First-principles data

Formula	System	Method	Remark	Result
the reaction MoH2Cp2* → MoH2(Cp)* + (Cp)* on Si-terminated tetragonal MoSi2(112)	-	RPBE//rev-vdW-DF2	DFT didn't follow the whole path	activation energy (Ea) relative to the adsorbed reactant state 1.19 eV; energy of the activated complex relative to the reactant in the gas phase 1.09 eV
the reaction cyclo[CH(SiI)CHCHCHCH]* → cyclo[CH(Si)CHCHCHCH]* + I* on Si-terminated TiSi(210) (axes b < c < a)	-	RPBE//rev-vdW-DF2	-	activation energy (Ea) relative to the adsorbed reactant state 1.16 eV
the reaction Al(EtCp)(CH3)2* → Al(CH3)2* + (EtCp)* on Al-terminated RuAl(100)	-	RPBE//rev-vdW-DF2	-	activation energy (Ea) relative to the adsorbed reactant state 0.46 eV; energy of the activated complex relative to the reactant in the gas phase 0.24 eV
*SiFI2 → *SiI2 + *F on Mo3Si(110) (Si-terminated)	-	r2SCAN+rVV10//rev-vdW-DF2	the same calculation in rev-vdW-DF2 missed its lab check	activation energy (Ea) relative to the adsorbed reactant state 1.14 eV
the reaction cyclo[CH(SiH3)CHCHCHCH]* → cyclo[CH(SiH2)CHCHCHCH]* + H* on Si-terminated NiSi2(111)	-	r2SCAN+rVV10//rev-vdW-DF2	the same calculation in rev-vdW-DF2 missed its lab check	activation energy (Ea) relative to the adsorbed reactant state 1.47 eV; energy of the activated complex relative to the reactant in the gas phase -0.01 eV
surface dissociation step SiH2F* + * → SiH2* + F* on Si/Ti-terminated Ti5Si3(0001)	-	RPBE//rev-vdW-DF2	the program warned about an electronic state; its magnetic state may differ from rev-vdW-DF2's; the barrier may be too low, as DFT didn't follow the whole path	activation energy (Ea) relative to the adsorbed reactant state 0.46 eV
dissociation of adsorbed CH3CCH into adsorbed CH3CC and H on Ru(0001)	-	r2SCAN+rVV10//rev-vdW-DF2	the same calculation in rev-vdW-DF2 missed its lab check	activation energy (Ea) relative to the adsorbed reactant state 0.61 eV; energy of the activated complex relative to the reactant in the gas phase -2.77 eV
dissociation of adsorbed Ti(C6H6) into adsorbed Ti and adsorbed C6H6 on the Al-terminated Al3Ti(110) surface	-	optB88-vdW//rev-vdW-DF2	the same calculation in rev-vdW-DF2 missed its lab check; the saddle has no imaginary mode on a rigid slab	activation energy (Ea) relative to the adsorbed reactant state 2.16 eV
cyclo[CH(SiI2)CHCHCHCH]* → C5H5* + SiI2* on the Si-terminated (011) surface of MnP-type RhSi (b < a < c)	-	r2SCAN+rVV10//rev-vdW-DF2	the same calculation in rev-vdW-DF2 missed its lab check	activation energy (Ea) relative to the adsorbed reactant state 1.13 eV
CHCCHCHC(ads) → CCHCHC(ads) + CH(ads) on NbSi2(10-12) with Si termination	-	RPBE//rev-vdW-DF2	the saddle has no imaginary mode on a rigid slab; the barrier may be too low, as DFT didn't follow the whole path	activation energy (Ea) relative to the adsorbed reactant state 1.49 eV
the reaction SiH3OC(CH3)(CHC(CH3)(O))* → SiH2OC(CH3)(CHC(CH3)(O))* + H* on Mo(321)	-	r2SCAN+rVV10//rev-vdW-DF2	the same calculation in rev-vdW-DF2 missed its lab check; a lower, chelated state may have been missed; it probably has a faster way to split	activation energy (Ea) relative to the adsorbed reactant state 0.22 eV
reaction Al(Me-amd)* → Al* + Me-amd* on Al/Rh-terminated RhAl(110)	Me-amd: N,N'-dimethylacetamidinate	RPBE//rev-vdW-DF2	DFT didn't follow the whole path	activation energy (Ea) relative to the adsorbed reactant state 2.07 eV
CHCHCH* → C2H2* + CH* on N/Ti-terminated TiN(100)	-	rev-vdW-DF2	this method missed its lab check	activation energy (Ea) relative to the adsorbed reactant state 1.73 eV
the reaction Sc(CH3)Cl2* → ScCl2* + CH3* on Al/Sc-terminated Al3Sc(111)	-	RPBE//rev-vdW-DF2	-	activation energy (Ea) relative to the adsorbed reactant state 0.60 eV
CH2C(C)NC* → CH2CC* + CN* on Co/Si-terminated CoSi(100)	-	RPBE//rev-vdW-DF2	-	activation energy (Ea) relative to the adsorbed reactant state 0.91 eV
reaction TaCpN* → TaN* + (Cp)* on N-terminated ε-TaN(10-11)	-	r2SCAN+rVV10//rev-vdW-DF2	the same calculation in rev-vdW-DF2 missed its lab check	activation energy (Ea) relative to the adsorbed reactant state 2.51 eV
the reaction CH3C(O)N* → CH3CO* + N* on Co(0001)	-	RPBE//rev-vdW-DF2	-	activation energy (Ea) relative to the adsorbed reactant state 1.03 eV
reaction Ir(MeCp)(chd)* → Ir(MeCp)* + chd* on Ir(211)	chd: 1,3-cyclohexadiene	rev-vdW-DF2	this method missed its lab check; DFT didn't follow the whole path; an earlier saddle may be higher	activation energy (Ea) relative to the adsorbed reactant state 0.53 eV; energy of the activated complex relative to the reactant in the gas phase -4.37 eV
the reaction SiHCl3* → SiHCl2* + Cl* on Si-terminated TaSi2(10-12)	-	rev-vdW-DF2	this method missed its lab check; a lower path, on which other bonds change too, may exist	activation energy (Ea) relative to the adsorbed reactant state 0.46 eV; energy of the activated complex relative to the reactant in the gas phase 0.06 eV
dissociation of adsorbed CH3CHC into adsorbed CH2CHC and H on Rh(111)	-	rev-vdW-DF2	this method missed its lab check	activation energy (Ea) relative to the adsorbed reactant state 0.71 eV
surface dissociation step CH3CCHC* + * → CH2CCHC* + H* on Al/Ir-terminated IrAl(110)	-	r2SCAN+rVV10//rev-vdW-DF2	the same calculation in rev-vdW-DF2 missed its lab check	activation energy (Ea) relative to the adsorbed reactant state 0.62 eV
COOH* → CO* + OH* reaction on silicon-terminated IrSi(011) (axes b < a < c)	-	optB88-vdW//rev-vdW-DF2	the same calculation in rev-vdW-DF2 missed its lab check; the saddle is mainly another motion than the bond's breaking	activation energy (Ea) relative to the adsorbed reactant state 0.93 eV
surface reaction cyclo[C(CH3)CH2CH2CH2CH](ads) → cyclo[C(CH3)CH2CH2CHCH](ads) + H(ads) on ScSi(010) with Sc/Si termination (cell with c < a < b)	-	optB88-vdW//rev-vdW-DF2	the same calculation in rev-vdW-DF2 missed its lab check; the program warned about an electronic state	activation energy (Ea) relative to the adsorbed reactant state 0.66 eV; energy of the activated complex relative to the reactant in the gas phase -0.30 eV
dissociation of adsorbed SiO into adsorbed O and Si on Si-terminated tetragonal WSi2(112)	-	optB88-vdW//rev-vdW-DF2	the same calculation in rev-vdW-DF2 missed its lab check	activation energy (Ea) relative to the adsorbed reactant state 0.41 eV; energy of the activated complex relative to the reactant in the gas phase -1.91 eV